Computed values

1. ordered Hf0.5Zr0.5O2 (space group Pc), lanthanum-vacancy pair (LaHf–VO), polar orthorhombic phase, Hf and Zr in alternate (001) planes, charge -3, on the O site with 2 Hf at 2.04 to 2.13 Å and 1 Zr at 2.17 Å: r²SCAN (remark: such values missed their lab check, which had only other elements; the frozen core may make Hf's shifts 10 to 20% too large) Hf 4f EB(defective) − EB(pristine) in the initial-state picture for an atom 2.7 Å from the defect centre -0.94 eV
2. monoclinic hafnium oxide, calcium-lithium pair (Ca(Hf)–Li(i)), charge -1: r²SCAN (remark: such values missed their lab check, which had only other elements) Hf 4f EB(defective) − EB(pristine) in the initial-state picture for an atom 3.0 Å from the defect centre -0.25 eV, Hf 4f binding energy shift from the defect-free crystal in the initial-state approximation, for one atom 3.4 Å from the defect centre (lower value of 2 site types at this distance) -0.27 eV, Hf 4f BE(defective) − BE(pristine), initial state only, single atom, higher-valued of 2 kinds of site at 3.4 Å from the defect centre -0.17 eV, Hf 4f EB(defective) − EB(pristine) in the initial-state picture for an atom 3.8 Å from the defect centre -0.05 eV, Hf 4f EB(defective) − EB(pristine) in the initial-state picture for an atom 4.2 Å from the defect centre -0.38 eV